DFT results

Calculations on AuCu3Hg4 (space group P4/mmm) (on the lattice of AuCu3Zn4) with SG4 yield a N(E) within ~0.2 eV of EF of 0.226 states/eV per atom.
With GGA-PBEsol, we obtain for monoclinic calcium peroxide (CaO₂) (space group C2/c, no. 15) (under uniaxial strain of +1% in the [010] direction) a lowest zone-center optical phonon frequency (negative if imaginary) of 166.3 cm⁻¹, a ⟨ε∞⟩ of 3.479 and a mean long-wavelength refractive index of 1.865. When unstrained CaO2 (tetragonal, I4/mmm) is measured, the refractive index is 1.895 (at 589 nm).
With GGA-PBEsol, we obtain for Ba2Br5 (space group Ibam) (-0.75% biaxial strain in the (001) plane) a N(E) within ~0.4 eV of EF of 0.204 states/eV per atom, a strain energy of 0.656 meV atom⁻¹ and a mean in-plane stress (negative in compression) of -0.461 GPa.
With GGA-PBEsol, we obtain for rhombohedral ordered InAs₀.₂₅Sb₀.₇₅ (space group R3m, no. 160) a N(E) within ~0.2 eV of EF of 0.047 states/eV per atom.
With DFT-LDA, we obtain for InSnSb (space group F-43m) (remark: doubtful) a N(E) within ~0.4 eV of EF of 0.500 states/eV per atom.
Calculations on orthorhombic InAl₂NP₂ (space group Imm2, no. 44) (+3% isotropic strain within the (001) plane) with r²SCAN yield a length of lattice vector a of 3.882 Å, a cell length b of 11.39 Å, a unit-cell parameter c of 5.072 Å, a D_calc of 3.623 g/cm3, an average nearest-neighbor distance of 2.114 Å and a minimum distance from P to its nearest neighbors of 2.373 Å.
Calculations on Sr4CdSnP2As2 (space group Pm) with HSE yield a formation energy from the elements of -0.92 eV atom⁻¹.
Calculations on Y2N (space group P-3m1) with MS-B86bl yield an average volume per atom of 21.4 Å³ per atom.
With r²SCAN, we obtain for orthorhombic silica (SiO₂) (space group C222₁, no. 20) a calculated band gap Eg of 6.33 eV. Measurements on SiO2 (quartz, P3121) find a band gap of 9.0 eV (approximate).
Calculations on tetragonal In₂GaAlP₄ (space group P-4m2, no. 115) with DFT-LDA yield an average volume per atom of 22.2 Å³ per atom.
Calculations on Ag4Al (space group Immm) with HSE yield a N(E) within ~0.2 eV of EF of 0.204 states/eV per atom.
With PBEsol+D3(BJ), we obtain for trigonal SrCa₂Te₃ (space group P-3m1, no. 164) a calculated band gap Eg of 1.54 eV.
Calculations on tetragonal Mo₃RhPt₂ (space group P4/mmm, no. 123) with GGA-PBEsol yield an average volume per atom of 14.7 Å³ per atom.
With r²SCAN, we obtain for tetragonal Pd₂Ni₄ZnCd₅ (space group I4/mmm, no. 139) (P = 6 GPa) a length of lattice vector a of 4.138 Å, a unit-cell parameter c of 20.07 Å, a D_calc of 10.39 g/cm3, an average nearest-neighbor distance of 2.622 Å, a minimum distance from Cd to its nearest neighbors of 2.540 Å and a distance from Cd to its farthest first-shell neighbor of 3.163 Å.
With DD-RSH-CAM, we obtain for cubic magnesium hexafluorotitanate (MgTiF₆) (space group Fm-3m, no. 225) (lattice fixed to that of MgZrF₆) a calculated band gap Eg of 11.37 eV.
With PBEsol+SOC, we obtain for monoclinic RbSnH (space group P2₁/m, no. 11) a lowest zone-center optical phonon frequency (negative if imaginary) of 59.95 cm⁻¹.
With SevenNet-l3i5+D3(BJ) (machine-learned potential), we obtain for monoclinic BaPtAs₂O₈ (space group C2/m, no. 12) a bulk elastic modulus of 59 GPa.
With revTPSS, we obtain for La2Rh3Au (space group R-3m) a formation energy from the elements of -0.63 eV atom⁻¹.
With GGA-PBEsol, we obtain for orthorhombic Li₂H₄O₂BrI (space group Pmm2, no. 25) an electron effective mass m* of 0.36 mₑ.
With r2SCAN+rVV10, we obtain for triclinic SnPb₂O₄ (space group P1, no. 1) (remark: without LO-TO splitting) a highest Γ-point phonon frequency of 681 cm⁻¹.
Calculations on Zn2SeTe (space group P3m1) with SG4 yield a stiffness matrix element C13 of 33.62 GPa, a stiffness matrix element C33 of 107.9 GPa, a stiffness matrix element C44 of 19.90 GPa, a ν (Hill average) of 0.313, a polycrystalline longitudinal elastic wave velocity vl of 3.974 km/s and a transverse acoustic velocity vT in polycrystalline form of 2.075 km/s.
With r²SCAN, we obtain for monoclinic Tl₂BaSn₂Te₄ (space group C2/m, no. 12) (under uniaxial strain of +3% in the [010] direction) a length of lattice vector a of 18.47 Å, a cell length b of 4.620 Å, a unit-cell parameter c of 8.936 Å, a D_calc of 6.350 g/cm3, an average nearest-neighbor distance of 3.088 Å and a minimum distance from Ba to its nearest neighbors of 3.437 Å.
Calculations on SrLaIr (space group P3m1) with PET-MAD-S 1.6 (machine-learned potential) yield a lowest zone-center optical phonon frequency (negative if imaginary) of 78.14 cm⁻¹.
With GGA-PBEsol, we obtain for trigonal Zr₂TiHfN₄ (space group P3m1, no. 156) a bulk elastic modulus of 270 GPa.
With SevenNet-0 (machine-learned potential), we obtain for hexagonal Hf₂GeN (space group P6₃/mmc, no. 194) a stiffness matrix element C44 of 57.14 GPa, a ν (Hill average) of 0.335, a polycrystalline longitudinal elastic wave velocity vl of 4.060 km/s, a transverse acoustic velocity vT in polycrystalline form of 2.024 km/s and a θD from elastic constants of 271.4 K.
Calculations on cubic Fr₂AgInCl₆ (space group Fm-3m, no. 225) with GGA-PBEsol (remark: doubtful) yield a hole effective mass (harmonic mean over directions) of 0.633 mₑ.
Calculations on RbCN (space group Pmmn) with r²SCAN yield an electron effective mass m* of 1.18 mₑ.
Calculations on orthorhombic Au₃Pd (space group Fmmm, no. 69) with optPBE-vdW yield a N(E) within ~0.4 eV of EF of 0.339 states/eV per atom.
Calculations on tetragonal RbMgAgTe₂ (space group I-4m2, no. 119) with DFT-LDA yield a formation energy from the elements of -0.78 eV atom⁻¹.
Calculations on trigonal RbLiTeCl₆ (space group P312, no. 149) with HISS (remark: without LO-TO splitting) yield a highest Γ-point phonon frequency of 305 cm⁻¹.
Calculations on BaHgGa2Al (space group I-4m2) with PET-MAD-S 1.6 (machine-learned potential) yield a stiffness matrix element C44 of 41.88 GPa, a ν (Hill average) of 0.234, a polycrystalline longitudinal elastic wave velocity vl of 3.588 km/s, a transverse acoustic velocity vT in polycrystalline form of 2.115 km/s and a θD from elastic constants of 242.7 K.
With SevenNet-0 (machine-learned potential), we obtain for tetragonal Hf₂GaAs₃ (space group P-4m2, no. 115) a formation energy from the elements of -0.71 eV atom⁻¹.